Computed values

Task: estimate the GGA-PBEsol result for the (112̄0) surface of ordered HfAs₀.₅P₀.₅ (R3m) (thickness t = 5.5 Å).
Answer: calculated band gap 0.0 eV

Task: estimate the r2SCAN+SOC result for Ge substituting for Ga in Ti6ZnGa (Pm-3) (1 in 4).
Answer: density of states within about 0.4 eV of the Fermi level 1.105 states/eV per atom

Task: estimate the GGA-PBEsol result for Ni₂Pd₂PtZr (Imm2).
Answer: density of states within about 0.4 eV of the Fermi level 0.969 states/eV per atom, shear modulus (Hill average) 88.51 GPa, Young's modulus (Hill average) 233.4 GPa, highest zone-centre vibration of the computed cell 369.2 cm⁻¹, Poisson's ratio (Hill average) 0.319 and longitudinal speed of sound in a polycrystal 5.257 km/s

Task: estimate the SCAN result for the (001) surface of Li₂O (P4₂/mnm) (thickness t = 9.2 Å).
Answer: ionization potential 5.1 eV

Task: estimate the HSE result for the (11-20) surface of ilmenite-type ZnSiO3 (R-3) (7.1 Å film).
Answer: ionization potential 8.1 eV

Task: estimate the PET-OMat-S (machine-learned potential) result for chlorine substituting for sulfur (ClS) in CaCu₂GeS₄ (I4̄2m) (1 out of 16).
Answer: substitution energy 0.1 eV

Task: estimate the HSE result for At₆Cs₂Po (Fm3̄m).
Answer: energy of formation -1.2 eV per atom

Task: estimate the GGA-PBEsol result for the (100) surface of KLiO₂Zn (C2/m) (thickness t = 9.3 Å).
Answer: surface energy 0.6 J/m²

Task: estimate the DFT-LDA result for the (11-20) surface of SrAg2Zn (R3m) (9.1 Å film).
Answer: work function 3.4 eV

Task: estimate the GGA-PBEsol result for the (010) surface of NTiZr₂ (Immm) (thickness t = 6.1 Å).
Answer: calculated band gap 0.0 eV

Task: estimate the SevenNet-l3i5 (machine-learned potential) result for HfSb₂ScTi₂ (I4mm).
Answer: shear modulus (Hill average) 38.62 GPa, Young's modulus (Hill average) 102.7 GPa, elastic constant C11 140.1 GPa, elastic constant C12 94.59 GPa, elastic constant C13 71.45 GPa and elastic constant C33 148.0 GPa

Task: estimate the r2SCAN+D3(BJ)-ATM result for the (112̄0) surface of CdMgTe₄Zn₂ (R3m) (thickness t = 8.8 Å).
Answer: electron affinity 3.4 eV

Q: What does r²SCAN give for nickel substituting for cobalt (NiCo) in CoU (I2₁3) (1 out of 16)?
A: The substitution energy is 0.0 eV.

Task: estimate the r2SCAN+SOC result for the (100) surface of In₃SbTe₂ (Immm) (thickness t = 8.6 Å).
Answer: density of states within about 0.2 eV of the Fermi level 0.259 states/eV per atom

Q: What does r²SCAN give for selenium substituting for phosphorus (SeP) (3-fold site) in Ni₁₂P₇Yb₂ (P6̄) (1 out of 14)?
A: The lattice constant a is 9.058 Å, the lattice constant c is 3.618 Å, the mean distance from the doped site to its 3 nearest neighbours is 2.259 Å and the change in volume per atom is 1.352 %.

Q: What does HSE give for tantalum substituting for zirconium (TaZr) in GeNi₂SbZr₂ (Fdd2) (1 out of 8)?
A: The substitution energy is 2.2 eV.

Q: What does r²SCAN give for a (100) surface slab of CaY₂Zn₂ (thickness t ≈ 12 Å (ordered-cell indices), Sc substitution at the outermost Y sites)?
A: The work function is 3.5 eV.

Q: What does MGGAC give for ErGe₂Ni₂ (I4/mmm)?
A: The net moment is 0.6 μB per atom.

Q: What does GGA-PBEsol give for lanthanum substituting for strontium (LaSr) in Ca₂Cu₂Sr (P4/mbm) (1 out of 6)?
A: The substitution energy is -0.1 eV.

Q: What does PBEsol+DMFT give for ordered Hf₀.₈₇₅Ti₀.₁₂₅C (C2/m)?
A: The largest lasting moment of a d shell in the paramagnet is 0.018 μB and the largest instantaneous moment of a d shell is 1.468 μB.

Task: estimate the HSE result for a neutral Al vacancy (site 1 of 2) in Sc3Ga3Al2N8 (P-4) (32-atom cell) (remark: doubtful: the cell, or its vacuum, may be too small for this result).
Answer: calculated widest gap near the Fermi level 1.717 eV

Q: What does HSE give for RuSeTeZr₆ (P6̄)?
A: The longitudinal speed of sound in a polycrystal is 5.310 km/s, the transverse speed of sound in a polycrystal is 2.946 km/s and the elastic Debye temperature is 356.9 K.

Task: estimate the r²SCAN result for magnesium substituting for indium (MgIn) (site 2 of 5) in As₃GaIn₅P₃ (Pm) (1 out of 10) (remark: doubtful).
Answer: net spin moment of the cell 0.333 μB and largest spin moment on one atom 0.050 μB

Q: What does PBEsol+DMFT give for Cl₃INb (C2/m)?
A: The largest lasting moment of a d shell in the paramagnet is 0.077 μB and the largest instantaneous moment of a d shell is 1.551 μB.

Q: What does r²SCAN give for PtRu (P6̄m2)?
A: The lattice constant a is 2.756 Å and the lattice constant c is 4.399 Å.

Task: estimate the r2SCAN+SOC result for the (110) surface of Br₆Fr₂Nb (Fm3̄m) (thickness t = 15.2 Å).
Answer: calculated band gap 0.0 eV

Task: estimate the r2SCAN+rVV10 result for BCo₂GeY (I4mm).
Answer: volume 13 Å³ per atom

Task: estimate the r2SCAN+D3(BJ) result for Nb substituting for Ti in MgTiTa2O8 (C2) (1 in 4).
Answer: net spin moment of the cell 1 μB

Task: estimate the PET-OMAD-S (machine-learned potential) result for scandium substituting for lutetium (ScLu) in Au₃Lu₃Sb₄ (I4̄3d) (1 out of 12).
Answer: substitution energy 0.2 eV

Task: estimate the r²SCAN result for GaIn₂Sb₃ (Cm).
Answer: lattice constant a 7.860 Å, lattice constant b 13.60 Å and lattice constant c 4.535 Å

Task: estimate the r²SCAN result for Al₂Pt₅Y (I4/mmm).
Answer: volume 16 Å³ per atom

Task: estimate the r²SCAN result for the (010) surface of B₃W₂ (Imm2) (thickness t = 12.3 Å).
Answer: mean distance to the nearest neighbour 1.964 Å, distance between the film's outermost nuclei 10.99 Å and shortest distance between two atoms 1.697 Å